cubic BaZrO3 in Pm-3m, -2.4% uniaxial strain along [110]
functional: r2SCAN meta-GGA
remark: doubtful
hole mass (harmonic mean over directions): 1.221 m_e

orthorhombic KBeN (potassium beryllium nitride) in Cmce
functional: DFT (PBEsol)
remark: doubtful
hole mass (harmonic mean over directions): 1.144 m_e

Sc2GaAlO6 in P-6m2, -1.6% uniaxial strain along [0001]
functional: DFT (PBE)
hole mass (harmonic mean over directions): 1.093 m_e

orthorhombic ordered W0.5Mo0.5O3 in Cmm2, +1% [100] uniaxial strain
functional: DFT (PBE)
remark: doubtful
hole mass (harmonic mean over directions): 1.842 m_e

In2Ga2AlP5 in Cm
functional: DFT (PBEsol)
hole mass (harmonic mean over directions): 0.216 m_e

Sr2BiTaO6 in Amm2
functional: r2SCAN+rVV10
hole mass (harmonic mean over directions): 1.443 m_e

NaLaTi2O6 in P4/mmm
functional: PBEsol+U
remark: doubtful
hole mass (harmonic mean over directions): 1.211 m_e

monoclinic ordered Ga1.5Al0.5O3 in Cm, -3.6% [010] uniaxial strain
functional: DFT (PBE)
remark: doubtful
hole mass (harmonic mean over directions): 3.735 m_e

monoclinic Al6Se7 (aluminum selenide) in P2_1/m, cell parameters taken from In6Se7
functional: DFT (PBEsol)
hole mass (harmonic mean over directions): 0.729 m_e

trigonal TiSi3O8 in P3m1, +3% (10-10) biaxial strain
functional: r2SCAN meta-GGA
hole mass (harmonic mean over directions): 1.444 m_e
mean in-plane stress, positive in tension: 5.945 GPa

orthorhombic KLaHf2O6 (potassium lanthanum hafnium oxide) in Amm2, under an applied pressure of 8 GPa
functional: DFT (PBEsol)
remark: doubtful
hole mass (harmonic mean over directions): 1.264 m_e

monoclinic PbPS3 in P2_1/c, cell parameters taken from PbPSe3
functional: DFT-LDA
hole mass (harmonic mean over directions): 2.016 m_e

tetragonal ZrGeO4 in P-4m2
functional: DFT (PBE)
remark: doubtful
hole mass (harmonic mean over directions): 1.543 m_e

trigonal ordered MoSe1.5Te0.5 in P3m1, (0001) in-plane biaxial strain of +1.5%, no out-of-plane cell relaxation
functional: PBE+D3(BJ)
hole mass (harmonic mean over directions): 1.026 m_e
energy relative to the unstrained cell: 5.920 meV/atom
mean in-plane stress, positive in tension: 2.952 GPa

ZrSnS4, sheet, +1% biaxial strain in its plane
functional: WC
remark: doubtful: the gap is so narrow that the bands may be inverted
hole mass (harmonic mean over directions): 0.333 m_e

AgCu7O4 in R-3m
functional: PBE+D3(BJ)
hole mass (harmonic mean over directions): 0.610 m_e

tetragonal ordered Ge0.5Si2.5N4 in I-4, +3% (100) biaxial strain
functional: r2SCAN meta-GGA
remark: doubtful
hole mass (harmonic mean over directions): 1.371 m_e

AlGa5N6 in P-6m2
functional: PBE+D3(BJ)
remark: doubtful
hole mass (harmonic mean over directions): 1.787 m_e

In2AlP2As in Imm2, -1% uniaxial strain along [010]
functional: DFT (PBEsol)
hole mass (harmonic mean over directions): 0.176 m_e
energy relative to the unstrained cell: 0.736 meV/atom
uniaxial stress, positive in tension: -0.952 GPa

Ba2AlTaO6 in Fm-3m
functional: DFT (PBEsol)
remark: doubtful
hole mass (harmonic mean over directions): 1.129 m_e

α-WO3 in P4/nmm, +2.25% [001] uniaxial strain
functional: r2SCAN+rVV10
remark: doubtful
hole mass (harmonic mean over directions): 1.625 m_e

GaY2BN4 in P3m1
functional: SCAN
hole mass (harmonic mean over directions): 1.830 m_e

trigonal Sc2Ge2Te5 in P-3m1
functional: rev-vdW-DF2
hole mass (harmonic mean over directions): 0.762 m_e

orthorhombic CaMgAsI in Pmm2
functional: DFT (PBEsol)
remark: doubtful
hole mass (harmonic mean over directions): 1.857 m_e